DFT results

Compound  Space group  System  Theory  Remark  Result
unsupported (110) nanosheet comprising 8 cationic layers of orthorhombic Pca21-Hf0.5Zr0.5O2  -  polar axis c, Hf and Zr in alternate planes, in-plane lattice relaxed, with areas as cut, bare  r²SCAN+rVV10  not checked against measurements; the k-mesh can miss a band edge  average ionization potential of the two surfaces 5.95 eV; E_vac − E_CBM averaged over both faces 1.87 eV; calculated energy band gap (counting any surface states) 4.08 eV
SiMe3(NHSiMe3) adsorbed on bare MgO(100)  -  coverage 0.71 per nm², intact  HSE06-D3//r²SCAN+rVV10  not checked against measurements  adsorption energy E_ads (negative = exothermic) -1.10 eV
interstitial H in amorphous Ga-Zn-O with an Ga/Zn atomic ratio of 1/2  -  156-atom sample no. 2  DD-PBE0 + transition-state theory with r²SCAN prefactors  a learned potential made the glass; the activation energy is too high, to judge by measurements  base-10 logarithm of the defect diffusivity in cm²/s at 100 °C in the +1 charge state -22.2; base-10 logarithm of the defect diffusivity in cm²/s at 200 °C in the +1 charge state -18.0; base-10 logarithm of the defect diffusivity in cm²/s at 300 °C in the +1 charge state -15.2; base-10 logarithm of the defect diffusivity in cm²/s at 400 °C in the +1 charge state -13.3
PH3(ads) on clean Cu(100)  -  coverage 0.99 per nm², intact  r²SCAN+rVV10  this method missed its lab check  adsorption energy E_ads (negative = exothermic) -1.05 eV
(111)-oriented Rh2Si surface  Pnma, orthorhombic  outer planes as cut: Rh/Rh/Si/Si at depths of 0.0/0.2/0.8/1.0 Å, axes: 5.5 × 3.9 × 7.4 Å  optB88-vdW//rev-vdW-DF2  not checked against measurements  work function φ 4.66 eV
gaseous [AlH2(SMe)]2  -  -  PBE0-D3(BJ)  -  permanent dipole moment 0.01 D; E(HOMO) -7.75 eV; calculated E_LUMO − E_HOMO 7.02 eV; ZPE 283.9 kJ/mol; S°(298 K) 429 J/(mol K); wavenumber of the strongest IR-active mode in the harmonic approximation 696 cm^-1
quartz (silicon dioxide)  P3221, trigonal  Sn_Si–C_Si complex, charge +1, spin 1/2, about C1 symmetry, nucleus: Si with 4 O at 1.61 to 1.62 Å, 4.22 Å from the atom with the most spin  PBEsol on HSE06 geometries  the isotropic part lacks core polarization  isotropic ²⁹Si hyperfine parameter A_iso 1.71 MHz; anisotropic part b of the silicon-29 hyperfine interaction (where A∥ = a + 2b) -0.16 MHz
Mo adatom on a free-standing 1H-MoTe2 monolayer with a V_Te2 column vacancy (top and bottom Te of the same column missing)  -  -  r²SCAN+rVV10  this method missed its lab check; the top is a crossing of two electronic states  transition-state energy for penetration relative to the free atom -3.51 eV; formation energy of the pass-through transition state, referenced to bulk Mo 2.48 eV; energy difference between the penetration transition state and an adatom on the pristine sheet, positive if the transition state is higher -2.47 eV
HCHO adsorbed on Si-terminated ZrSi2(021) (axes c < a < b)  -  -  rev-vdW-DF2  -  ΔE_ZPE,ads 0.09 eV; net Bader charge of the adsorbate -1.14 e; adsorption-induced work function shift Δφ for a surface area of 0.92 nm² per adsorbate -0.08 eV; wavenumber of the stiffest harmonic adsorbate mode 2929 cm^-1
gas-phase oxidative addition RhCp + NH3 → RhH(NH2)Cp  -  -  ωB97M-V//ωB97X-D3(BJ)  this method missed its lab check on activation energies  ΔH‡ (298 K, singlet path, vs. separated reactants) 30.6 kJ/mol
reaction SiH2I2* → SiHI2* + H* on Ru/Si-terminated CsCl-type RuSi(110)  -  -  rev-vdW-DF2  not checked against measurements  reaction energy relative to isolated adsorbed species, without coadsorbate interactions -0.50 eV
pristine (100) surface of TiN  -  reaction SiH3(nBu) → SiH2(nBu)* + H* (SiH3(nBu) = butylsilane), 1.16 nm² cell  optB88-vdW//r²SCAN+rVV10  r2SCAN+rVV10 missed its lab check on barriers  activation energy E_a referenced to the adsorbed state 0.93 eV; transition-state level, with the zero of energy at the separated reactants -0.07 eV
bare Co(0001) surface  -  bis(cyclopentadienyl)cobalt adsorbed on a full inhibitor layer of bis(dimethylamino)dimethylsilane (bound by SiMe2(NMe2)2 → SiC6H17N2* + ½ H2; 0.7 per nm²), 1.47 nm² cell  rev-vdW-DF2//r²SCAN+rVV10  not checked against measurements  adsorption energy for molecular (undissociated) adsorption, negative if favourable -1.04 eV
bare CoSi2(111) slab whose topmost trilayer is Si–Co–Si  -  C atom (bonded to 3 H and C; one of 6 alike) of intact adsorbed SiH2(NHtBu)2, coverage 0.91 per nm²  r²SCAN on r²SCAN+rVV10 geometries  at best metastable, as a reacted form is lower  Bader atomic charge q(C) in the electronic ground state 0.01 e; q_Bader(C) with the core hole (hole charge included) -1.14 e; Bader electron gain ΔN of the adsorbate in response to core ionization (overestimates the transferred charge) 0.32; max–min spread in initial-state C 1s chemical shifts among like atoms 0.49 eV
gas-phase reaction GaH2(OSiMe3) → GaH + SiMe3(OH)  -  -  transition-state theory on ωB97M(2)//PBE0-D3(BJ)  not checked against measurements  common logarithm of the unimolecular rate coefficient in the high-pressure limit (s⁻¹), 200 °C -13.3; common logarithm of the unimolecular rate coefficient in the high-pressure limit (s⁻¹), 300 °C -8.5; common logarithm of the unimolecular rate coefficient in the high-pressure limit (s⁻¹), 400 °C -5.2
ScPtGa  Pnma, orthorhombic  r2SCAN structure, axes b < a < c  HSE06 + Boltzmann transport with a constant mean free path  not checked against measurements  transverse orbital magnetoresistance Δρ/ρ at Bλ = 100 T nm (averaged over three axes) 2.4 %; transverse orbital magnetoresistance Δρ/ρ at Bλ = 1000 T nm (averaged over three axes) 50 %; longitudinal Lorentz-force magnetoresistance Δρ/ρ_0 (three-axis mean, B × mean free path = 100 T nm) 0.94 %; longitudinal Lorentz-force magnetoresistance Δρ/ρ_0 (three-axis mean, B × mean free path = 1000 T nm) 15 %
Al(Me-amd)Cl2 adsorbed on Al-terminated θ-CuAl2(001)  -  Me-amd: N,N'-dimethylacetamidinate  rev-vdW-DF2  this method missed its lab check  E_ads (negative if bound) -1.90 eV; reaction energy of formation from solid aluminum and the gases CH4, NH3, HCl and H2 -0.96 eV
amorphous mixed oxide of indium, gallium and zinc in the atomic proportions 2:1:2  -  O atom (neighbours Zn at 1.96 Å (which has 3 O), In at 2.16 Å (6 O), In at 2.16 Å (5 O), In at 2.31 Å (6 O); 3.15 Å from the defect) at an O vacancy (charge +1; the missing O was bonded to 1 In and 3 Zn; nearest metals Zn at 1.5 Å, Zn at 2.1 Å, In at 2.5 Å, Zn at 3.5 Å and Ga at 3.6 Å)  HSE06 on r²SCAN geometries  a learned potential made the glass; it may ionize in a larger cell; this form is never the stable one in HSE06  local s spin magnetization inside the PAW sphere 0.004 electrons; on-site p spin magnetisation within the PAW radius 0.026 electrons
silicon-I  -  Va_Si–Al_Si complex, net spin 2 μB at charge -1 and 1 μB at charge -2  DD-r²SCAN  the spin is unsure; it has rearranged away from the named sites  mass-weighted atomic displacement between the relaxed -1 and -2 charge states 1.93 amu^½ Å; largest shift in atomic position between the relaxed -1 and -2 charge states 0.29 angstrom
polar-face SiO2/4H-SiC structure with one C atom near the interface replaced by Si  -  0.4 Å into the 4H-SiC from interface 2, the C face, (000-1), of 4H-SiC against SiO2, at a site bonded to 4 Si  HSE  one site in one model; one charge is only metastable; includes a wider rearrangement of the stack; this method missed its lab check  (+2/+1) charge transition level above the VBM of 4H-SiC -1.06 eV; +2/+1 defect level measured down from the conduction-band bottom of 4H-SiC 4.19 eV; thermodynamic charge-state transition energy (+2/+1) measured from the valence band top of amorphous SiO2 1.30 eV; (+2/+1) charge transition level below the CBM of amorphous SiO2 6.18 eV
substrate-free ZrO2 film 5 cation layers thick, cut parallel to the (111) plane of the monoclinic P21/c crystal  -  with 2 × (O replaced by NH) on each face per 49 Å² cell  r²SCAN+rVV10  not checked against measurements; sensitive to the arrangement of H; the k-mesh can miss a band edge  EA (bulk band edge, mean of both faces) 2.14 eV
amorphous Si3N4 with 4.3 NH2 and 4.3 NH per nm²  -  reaction N-H* + HfI4 → N-HfI3* + HI at a full inhibitor layer of acetylacetone (enol) (bound by Hacac + NH2* → C5H7O2* + NH3; 3.4 per nm²), 1.16 nm² cell  rev-vdW-DF2//r²SCAN+rVV10  not checked against measurements; from a constrained structure, not a true saddle; its edge-sharing tetrahedra may be unusually reactive; one patch of a glass that a learned potential made; other bonds change too; the slab has a lower form  transition-state level, with the zero of energy at the separated reactants 4.23 eV; activation energy E_a referenced to the adsorbed state 5.59 eV; shift of the transition-state energy by the inhibitor, inhibited less uninhibited surface, each at its best site 5.34 eV
low-k organosilicate glass (SiCOH) with a 1:3 CH3:Si ratio (Si30C10O55H30 supercell)  -  reaction Si-O + H2O → Si-OH + H-O of one molecule with one Si-O bond, at one 1.62 Å bond picked as typical, with the attacked Si bonded to 4 O, and the leaving O to 2 Si at an angle of 132° to the bond  PBE0-D3(BJ) on r²SCAN+rVV10 geometries  the glass is a bond-switching model  calculated electronic gap of the cell at k = 0 before the gas molecule enters 7.95 eV; calculated cell bandgap at the Γ point with the molecule adjacent, prior to reaction 7.73 eV; calculated zone-centre energy gap of the cell at the reaction's saddle point 7.80 eV; calculated HOMO–LUMO gap of the product cell at Γ 7.97 eV
hcp ruthenium metal  -  diffusion of Ru-site vanadium via Ru vacancies, path: the lowest for long-range travel  RPBE  a rival form or path lies close; the same calculation in PBEsol missed its lab check  migration volume ΔV_m = ∂E_m/∂P 2.2 Å³; strain derivative of the migration barrier for biaxial strain in the (001) plane (tensile positive) -63 meV/%; minimum strain derivative of the migration barrier over orientations, uniaxial stress along [100] (tensile strain positive) -55 meV/%; upper limit over orientations of the slope of hopping barrier versus tensile strain, uniaxial loading along [100] 19 meV/%
coherently strained W on Al(100)  -  -  RPBE  the same calculation in r2SCAN+rVV10 missed its lab check on wetting  energy cost per film atom of growing monolayer 1 from strain-free bulk metal (negative when wetting is favoured) 1.45 eV; incremental formation energy per atom of layer 2 vs. unstrained bulk metal 0.54 eV; incremental formation energy per atom of layer 3 vs. unstrained bulk metal 0.47 eV; surface energy change Δγ at 1 ML, with the film metal referenced to its bulk 2.82 J/m²; energy released per atom on forming the first monolayer from free gas-phase atoms (positive if exothermic) 6.20 eV; overlayer-to-subsurface energy difference per atom, E_sub − E_surf, for the first ML capped by one substrate layer -0.93 eV
third intermediate in the aqueous cleavage of the Si-N bond of Si(NH2)3-NHSi(OH)3 (a cluster model of silicon nitride) by HF2⁻  -  3 further explicit waters, etchant at 1 mol/L, associative path; at this point: adduct  B3LYP-D4/C-PCM  -  d(Si–N) for the bond to the leaving group 2.083 angstrom; interatomic distance between Si and F in the new bond 1.717 angstrom; angle between the newly bound group and the leaving group at the reaction center 179 deg
reaction of the F⁻ anion with the silicon nitride model compound Si(NH2)2F-NHSiH3 to break the Si–N bond under aqueous conditions  -  4 further explicit waters, etchant at 1 mol/L, associative path  ωB97M-V/SMD//B3LYP-D4  this method missed its lab check; probably overstates the barrier, as another protonated group would leave first; ωB97M-V's Si-N barriers are far below those from measured etch rates  gas-phase electronic contribution to the activation free energy at 25 °C 41.1 kJ/mol; continuum solvation term of the activation Gibbs energy ΔG‡ at 25 °C 19.5 kJ/mol; ΔZPE term of the free-energy barrier ΔG‡ at 25 °C 4.4 kJ/mol; thermal enthalpy correction to ΔG‡ (excluding ZPE) at 25 °C -7.5 kJ/mol; −TΔS‡ at 25 °C 19.3 kJ/mol
oxygen-containing Σ = 3 (111)[1-10] symmetrical tilt (coherent twin) boundary in face-centred cubic Rh  -  1.33 solute atoms per nm²  RPBE  the same calculation in r2SCAN missed its lab check; the solute's site lies off the boundary plane  min. E_seg, E(most stable segregation site) − E(most stable site in bulk Rh) -0.03 eV
one Y atom on defect-free freestanding single-layer 1T-PtS2  -  at its deepest site  r²SCAN+rVV10  -  distance from the sheet's mid-plane 0.82 angstrom; QTAIM charge of Y 1.96 e; Hirshfeld moment on Y 0.01 μB; total magnetic moment 1 μB; nearest-neighbor Y–S distance 2.58 angstrom; nearest-neighbor Y–Pt distance 2.62 angstrom
nickel disilicide  Fm-3m, cubic  substrate-free layer, 0.93 nm thick, parallel to the (111) plane, 9 atomic layers, both faces Si-terminated and cut 0.78 Å above the next Ni layer  r²SCAN  this method missed its lab check on elements' work functions  work function 4.56 eV
near-interfacial V_O defect with one Se atom added, a-Al2O3 on a-InGaZnO4  -  0.6 Å into the amorphous Al2O3 from interface 1  TASK  one site in one model; a metastable level in HSE06; the passivant doesn't stay bonded at the defect; includes a wider rearrangement of the stack; its depth differs with its charge; the same calculation in HSE06 missed its lab check  thermodynamic charge-state transition energy (+4/+3) measured from the valence band top of amorphous InGaZnO4 1.26 eV
product complex of the gas-phase reaction Ru(C2H5)Cp(CO)2 + SiH(NH2)3 → RuH(C2H5)(CO)2 + Si(NH2)3(cyclo[CHCHCHCHCH])  -  singlet; second reactant: a molecular model of a hydride on nitride; surface modeled: silicon nitride  ωB97X-D3(BJ)  -  separation of the silicon and carbon atoms between which the reaction forms a bond 1.89 angstrom; silicon-carbon bond order from Mayer analysis for the bond that the reaction forms 0.95